We ran DFT (r2SCAN) on a gallium substitutional on silicon in monoclinic CdSnSiO₅ (C2/c, monoclinic) (1 out of 4) and found that its total spin moment ms of the cell is 1 μ_B and its highest spin magnetic moment among all atomic sites is 0.253 μ_B.
We ran DFT-PBEsol on a manganese substitutional on ruthenium in triclinic Ba₂LaRuO₆ (P1̄, triclinic) (1 out of 4) (remark: not the ground state) and found that its total spin moment ms of the cell is 11 μ_B and its highest spin magnetic moment among all atomic sites is 2.518 μ_B.
We ran DFT-PBEsol on a germanium substitutional on phosphorus in triclinic Na₃MgHP₂O₈ (P1̄, triclinic) (1 out of 6) and found that its total spin moment ms of the cell is 1 μ_B and its highest spin magnetic moment among all atomic sites is 0.226 μ_B.
We ran DFT (r2SCAN) on an indium substitutional on zinc in tetragonal strontium zinc silicate (P4̄2₁m, tetragonal) (1 out of 4) and found that its total spin moment ms of the cell is 1 μ_B and its highest spin magnetic moment among all atomic sites is 0.167 μ_B.
We ran TM on a gallium substitutional on tantalum in B-tantala (8.33% Ga doping) and found that its total spin moment ms of the cell is 1.999 μ_B and its highest spin magnetic moment among all atomic sites is 0.663 μ_B.
When a neutral Ge vacancy in SnGe2SiO8 (P2/m) (48-atom cell) is calculated with optB88-vdW (remark: doubtful: the moment doesn't fit the electron count, so bands are partly filled on this k-mesh), the total spin moment ms of the cell is 3.888 μ_B and the highest spin magnetic moment among all atomic sites is 0.553 μ_B.
We ran r2SCAN+D3(BJ)-ATM on a silicon substitutional on oxygen in rock-salt barium monoxide (Fm3̄m, cubic) (3.7% Si doping) and found that its total spin moment ms of the cell is 2 μ_B and its highest spin magnetic moment among all atomic sites is 1.070 μ_B.
We ran DFT (r2SCAN) on a neutral vacant aluminum site (site 2 of 3) in orthorhombic In₂Al₃PSb₄ (Imm2, orthorhombic) (supercell size: 50 atoms) (remark: doubtful: the moment doesn't fit the electron count, so bands are partly filled on this k-mesh) and found that its total spin moment ms of the cell is 1.25 μ_B and its highest spin magnetic moment among all atomic sites is 0.194 μ_B.
We ran r2SCAN+D3(BJ)-ATM on a neutral vacant rubidium site (site 2 of 2) in hexagonal rubidium magnesium chloride (P6₃/mmc, hexagonal) (supercell size: 40 atoms) (remark: doubtful: the moment doesn't fit the electron count, so bands are partly filled on this k-mesh) and found that its total spin moment ms of the cell is 0.872 μ_B and its highest spin magnetic moment among all atomic sites is 0.172 μ_B.
We ran DFT (LDA) on a vanadium substitutional on lead in rock-salt lead(II) telluride (1 out of 16) and found that its total spin moment ms of the cell is 2.932 μ_B and its highest spin magnetic moment among all atomic sites is 2.844 μ_B.
We ran TASK on a silver substitutional on calcium in reznitskyite (CaMgVO₄F) (1 out of 4) and found that its total spin moment ms of the cell is 0.996 μ_B and its highest spin magnetic moment among all atomic sites is 0.484 μ_B.
When Mn substituting for Nb in rhombohedral KNbO3 (R3m) (1 in 7) is calculated with AM05 (remark: doubtful), the total spin moment ms of the cell is 3.919 μ_B.